Simulation summary

DFT (PBEsol) run on In5AlP5Sb (P3m1), neutral Al vacancy, 48-atom cell, from the pure elements finished: formation energy = 3.85 eV
DFT (PBEsol) run on tetragonal MgY4Ag5 (P4/mmm, No. 123), Ag_{i}^0, 40-atom supercell, referenced to the pure elements (remark: doubtful) finished: formation energy = 1.67 eV